Simulation summary

Crystal, Space group, System, Method, Remark, Magnetization M [μB per atom]
Co8In, I4/mmm, "(001) face, 7.1 Å thick film", HSE06, "doubtful: the cells may be in different spin or electronic states, so their differences needn't come from the stated change", 1.6
Pu2Pt2In, P4/mbm, -, r2SCAN, not the ground state, 2.0
MnCo5Ni4, Pmmm, -, HSE06, -, 1.7
KRbReBr6, F-43m, -, r2SCAN, not the ground state, 0.3
ScMnSi, P4/nmm, "(100) face, 3.7 Å thick film", PBEsol, -, 0.6
Zr2TiVTe8, C2/m, -, r2SCAN+rVV10, -, 0.1
PtZn3, -, "(100) film, about 8 Å thick, with Co for the outermost Pt", r2SCAN, doubtful, 0.2
D019 Fe3Ga, -, "(10-10) face, 8.8 Å thick film", r2SCAN, -, 1.9